At the HSE06 level, the Be_Ga–Fe_Ga pair in wurtzite gallium(III) nitride (charge 0, spin 3, about C1 symmetry, nucleus: Ga with 4 N at 1.95 Å, 3.17 Å from the atom with the most spin) (remark: a state with opposed spins is lower; not HSE06's ground state; the isotropic part lacks core polarization) shows a principal ⁶⁹Ga hyperfine value (smallest in size) of 4.18 MHz, a principal ⁶⁹Ga hyperfine value (middle in size) of 4.79 MHz and a principal ⁶⁹Ga hyperfine value (largest in size) of 7.00 MHz.

According to ωB97M-V//ωB97X-D3(BJ), gaseous NbCl4(OiPr) (name: tetrachloro(isopropoxo)niobium) has a Cl 3p share of the orbital emptied by vertical ionization of 98 % and a root-mean-square radius of the orbital emptied by vertical ionization of 2.0 Å.

At the transition-state theory on r²SCAN+rVV10 level, the reaction Zn-O + H2 → Zn-H + H-O of one molecule with one Zn-O bond in InGaZnO₄ with an amorphous structure (one typical scissile bond of 1.99 Å, first coordination shell of the attacked Zn: 4 O, of the leaving O: 3 Zn, 1 In at 107°, 108° and 126° from the bond) (remark: not checked against measurements; a learned potential made the glass; other bonds change too; the search is unsure in glasses with a metal; reducing the cations instead may be far more favourable; no tunnelling or back reaction) shows a log10 of the rate constant in s⁻¹ (once the molecule is beside the bond, 400 °C) of 7.7, a log10 of the rate per bond in s⁻¹ (in equilibrium with the gas at 1 bar, 400 °C) of -5.0, a log10 of the rate constant in s⁻¹ (once the molecule is beside the bond, 900 °C) of 9.9 and a log10 of the rate per bond in s⁻¹ (in equilibrium with the gas at 1 bar, 900 °C) of 0.0.

According to detailed balance with unit sticking on rev-vdW-DF2, Al(CH3)2Cp adsorbed on Al/Cu-terminated θ-CuAl2(101) (remark: this method missed its lab check on binding energies) has a log10 of the desorption rate constant in s⁻¹ (200 °C) of 5.2, a log10 of the desorption rate constant in s⁻¹ (300 °C) of 7.4 and a log10 of the desorption rate constant in s⁻¹ (400 °C) of 8.9.

According to r²SCAN on r²SCAN+rVV10 geometries, 2H-MoTe₂ (P63/mmc) with 12.5% of the Mo atoms replaced by Re (1.6×10²¹ cm⁻³) (bulk layered, fixed cell of the undoped crystal (r2SCAN+rVV10), periodic neutral dopants, C2v site, SOC excluded) (remark: not checked against measurements; another form is close in energy, and other methods may prefer it; the conduction band edge is ill-defined) has a shift on doping of the lowest level into which the conduction band edge splits (minority spin) of -0.159 eV, a spectral weight of the lowest level into which the conduction band edge splits (minority spin) of 34 %, a shift on doping of the second-lowest level into which the conduction band edge splits (minority spin) of 0.011 eV and a spectral weight of the second-lowest level into which the conduction band edge splits (minority spin) of 53 %.

At the CCSD(T)//ωB97X-D3(BJ) level, the gas-phase dissociative ionization e⁻ + BMe3(PMe3) → BMe3 + PMe3⁺ + 2 e⁻ (remark: not checked against measurements) shows a thermochemical threshold energy at 0 K of 8.58 eV.

At the harmonic transition-state theory on rev-vdW-DF2 level, SiH₂I₂* → SiHI₂* + H* on Co/Si-terminated CoSi(100) with 3.4 preadsorbed CO per nm² (cell cross-section 1.17 nm^2) (remark: this method missed its lab check on clean surfaces' barriers; an adsorbed state may be short-lived) shows a log10 of the forward rate constant in s⁻¹ (200 °C) of 10.9, a log10 of the forward rate constant in s⁻¹ (300 °C) of 11.4 and a log10 of the forward rate constant in s⁻¹ (400 °C) of 11.7.

At the r²SCAN on HSE06 geometries level, Pt on Al's site in alpha-Al2O3 (space group R-3c) (charge +2, spin 1/2, about C1 symmetry, nucleus: O with 3 Al at 1.92 to 2.11 Å and 1 Pt at 1.95 Å, 1.95 Å from the atom with the most spin) shows a quadrupole coupling eQVzz/h of ¹⁷O of -5.61 MHz and a net spin on the atom (in its Voronoi cell) of 0.047 electrons.

According to LAK on r²SCAN geometries, an O atom (bonded to 2 In and 2 Zn; 3.08 Å from the defect) at an O vacancy holding one H (charge +1; as H on metal; the missing O was bonded to 2 In and 2 Zn; nearest metals Zn at 2.0 Å, In at 2.2 Å, Zn at 2.3 Å, In at 2.4 Å and In at 2.8 Å) in amorphous In-Zn oxide (In:Zn = 1:5) (remark: such values missed their lab check; a learned potential made the glass) has a quadrupole coupling C_Q of ¹⁷O of 2.78 MHz.

According to r²SCAN on r²SCAN+rVV10 geometries, the reaction Na-O + HF → Na-F + H-O of one molecule with one Na-O bond in Na₂Si₂O₅ with an amorphous structure (lowest obtained in a survey of bonds of the same type) (remark: the same calculation in r2SCAN+rVV10 missed its lab check on reaction energies; a learned potential made the glass; the search is unsure in glasses with a metal) has a reaction energy (from the free gas and the empty glass, negative if favourable) of -1.91 eV.

According to r2SCAN, scandium diffusion via vacancies in titanium disilicide (space group Cmcm) (Ti-site substitution plus Ti vacancy, a < c < b cell convention) (remark: not checked against measurements; an upper bound; activation energies built on it missed their lab check) has a migration barrier (along [001]) of 5.27 eV, a upper bound on the migration barrier (within the (010) plane) of 5.64 eV, a upper bound on the migration barrier (in all three dimensions) of 6.63 eV and a top of the highest hop in which the guest moves (above the lowest guest-vacancy pair) of 4.67 eV.

According to HSE06, interstitial O in the Si₄O₅N₂/Si(001) interface region (0.5 Å into the amorphous Si4O5N2 from interface 1, bonded to 2 Si at charge 0) (remark: one site in one model; the defect moves or rebonds away from this site) has a net spin moment (charge state 0) of 0.00 μB, a length of the O atom's shortest bond, to Si (charge state 0) of 1.612 Å and an intrinsic atomic orbital (IAO) charge of the O atom (charge state 0) of -0.91 e.

At the PBEsol on r²SCAN geometries level, Mn on N's site in Nb2N (space group P-31m) (the lowest of the inequivalent sites) (remark: not checked against measurements) shows a solution energy (against bulk Mn and N2) of 6.59 eV.

At the r²SCAN ΔSCF on HSE06 geometries level, a Zr atom (bonded to 6 O at 2.02 to 2.33 Å; 2.3 Å from the defect's centre; 1.5 Å into the orthorhombic Hf0.5Zr0.5O2 from the interface) at an O vacancy (charge 0; 0.4 Å into the orthorhombic Hf0.5Zr0.5O2 from the interface) in a stack of (100)-oriented orthorhombic Hf₀.₅Zr₀.₅O₂ on amorphous SiO₂ (remark: atoms' shifts narrowly missed their lab check; one small model of the interface; the alloy is an ordered stand-in) shows a core-level Zr 3d binding-energy shift (relative to the mean line inside the orthorhombic Hf0.5Zr0.5O2 without the defect) of 0.11 eV.

According to PBEsol, Pt diffusion in bulk hcp Ru (remark: the same calculation in r2SCAN missed its lab check) has a migration barrier of the pair of substitutional Pt and a vacancy on Ru sites of 2.51 eV.

According to HSE06, Sn_Hf in hafnium dioxide (space group P4₂/nmc) (remark: a further charge may be stable) has a highest stable charge of 0.00 e and a lowest stable charge of -2 e.

According to PBEsol, monolayer In₂Se₂Te in the α-In₂Se₃ structure with atomic sequence Se–In–Te–In–Se from bottom to top (relaxed from a polar start, tetrahedral metal below and octahedral metal above) (remark: not checked against measurements; rough, as the gap is nearly or fully closed; another form is lower than the polar one) has a thickness between its outer atomic planes of 7.08 Å, a height of the middle anion above the metals' mean of 0.430 Å, an out-of-plane 2D polarization (positive upward) of -8.82 pC/m and an electrostatic potential step (vacuum above minus below) of -0.996 V.

At the r2SCAN level, an O atom (neighbours Ga at 1.91 Å (which has 5 O), Ga at 2.02 Å (4 O), In at 2.12 Å (6 O), In at 2.43 Å (7 O); 2.51 Å from the defect) at an O vacancy with one H 2.1 Å away (charge -1; as H on metal; the missing O was bonded to 2 Ga and 1 Zn; the metals nearest to the vacant site are Ga at 1.6 Å, Zn at 1.9 Å, Ga at 1.9 Å, Ga at 2.7 Å and Zn at 3.4 Å) in amorphous indium gallium zinc oxide with an atomic ratio of In:Ga:Zn = 2:1:1 (remark: such values missed their lab check; a learned potential made the glass; it may ionize in a larger cell; metals trap two of the electrons, and in HSE06 such forms are almost never as stable as charge +1) shows a quadrupole coupling C_Q of ¹⁷O of 3.10 MHz and a field-gradient asymmetry η of 0.61.

At the PW6B95-D3(BJ)//ωB97X-D3(BJ) level, the gas-phase oxidative addition Ir(Me-amd)(CO)2 + SiH2Cl2 → IrH(Me-amd)(SiHCl2)(CO)2 (Me-amd: N,N'-dimethylacetamidinate) (remark: the same calculation in ωB97M-V missed its lab check on transition metals' reaction enthalpies) shows a reaction enthalpy at 298 K of -72.8 kJ/mol.

According to RPBE, bulk diffusion of P in Rh (remark: the same calculation in r2SCAN missed its lab check) has a migration barrier of the pair of substitutional P and a vacancy on Rh sites of 0.65 eV and a migration barrier of the P interstitial or interstitialcy of 1.97 eV.

At the rev-vdW-DF2 level, the dissociation of adsorbed MoO₂Br₂ into adsorbed MoOBr₂ and O on Cl-covered, Si-terminated tetragonal MoSi₂(112) (8.1 Cl nm⁻²) (cell cross-section 1.24 nm^2) (remark: this method missed its lab check on clean surfaces' barriers; the surface itself rearranges; an adsorbed state may be short-lived; the layer has a lower arrangement that the search missed; the layer rearranges into a higher form than its reference, and a lower one may exist; may include a further rebuilding of the surface) shows an activation barrier from the adsorbed reactant of 0.14 eV.

According to HSE06-D3//r²SCAN+rVV10, BF₃ adsorption on clean P6_3mc ZnO(101̄0) (molecular adsorption, coverage 0.75 nm⁻²) (remark: not checked against measurements) has an adsorption energy (negative if bound) of -1.85 eV.

At the HSE06 on r²SCAN geometries level, an O atom (bonded to 3 Ga; 2.95 Å from the defect) at interstitial H (charge +1; as a hydroxyl; nearest metals Ga at 2.4 Å, Ga at 2.5 Å, Ga at 2.9 Å, Ga at 3.0 Å and Ga at 3.0 Å) in amorphous Ga-Zn mixed oxide with a molar Ga-to-Zn ratio of 5:1 (remark: such values missed their lab check; a learned potential made the glass) shows a quadrupole coupling C_Q of ¹⁷O of 5.68 MHz.

At the LC-ωPBE-D3(BJ)/SMD//B3LYP-D4 level, the OH⁻-mediated aqueous cleavage, with N(CH₃)₄⁺, of the Si-Si bond of Si(OH)F-Si on a cage edge, in a ten-atom silicon cluster model capped with H mimicking a (100) face (3 more waters included explicitly, 1 mol dm⁻³ etchant with its components already associated, proceeds associatively) (remark: this method missed its lab check) shows a Gibbs energy barrier at 25 °C (largest rise from the reactants or any minimum reached first) of 57.1 kJ/mol and a log10 of the Eyring rate per bond in s⁻¹ (25 °C, 1 mol/L of preassociated etchant) of 2.8.